Calculated properties

ωB97X-D3(BJ) run on gaseous SiMe3(OAc)⁺, doublet, cation of: (acetato)trimethylsilane finished: shortest Si-C distance (center to ligand) = 1.835 Å, longest Si-C distance (center to ligand) = 2.470 Å, shortest Si-O distance (center to ligand) = 1.779 Å, longest Si-O distance (center to ligand) = 1.843 Å, smallest C-Si-C angle = 90 degrees, largest C-Si-C angle = 125 degrees
ωB97X-D3(BJ) run on gaseous SiCpMe2, name: (cyclopentadienyl)dimethylsilicon finished: shortest Si-C distance (center to ligand) = 1.875 Å, longest Si-C distance (center to ligand) = 3.570 Å, C-Si-C angle = 111 degrees, smallest C-Si-Cp angle = 87 degrees, largest C-Si-Cp angle = 119 degrees